Within r2SCAN+SOC, KZrSe2F in P2_1/m, #11 (remark: doubtful: it includes the strain energy of another functional's geometry) is found to have an E_f of -2.25 eV atom⁻¹.

Within r2SCAN+rVV10, SrRuFeO6 in P312 is found to have an E_f of -1.72 eV atom⁻¹.

Within rev-vdW-DF2, Pd10Sn2Te3Se in Amm2, #38 is found to have an E_f of -0.41 eV atom⁻¹.

Within PBEsol+D3(BJ), RbSrCl3 in P4/mbm, #127 is found to have an E_f of -2.60 eV atom⁻¹.

NiBiTe in P3m1, #156 was studied in HSE06 (remark: doubtful: it includes the strain energy of another functional's geometry), where its E_f equals -0.22 eV atom⁻¹.

Within r2SCAN, Mg2Sc3Cu in P4/mmm, #123 is found to have an E_f of -0.12 eV atom⁻¹.

Within r2SCAN+rVV10, Al2B5N7 in C2, #5 is found to have an E_f of -1.21 eV atom⁻¹.

Within PBEsol, a sheet of HfSeH2 in R-3m, #166 (1L) (remark: doubtful: it includes the strain energy of another functional's geometry) is found to have an E_f of -0.81 eV atom⁻¹.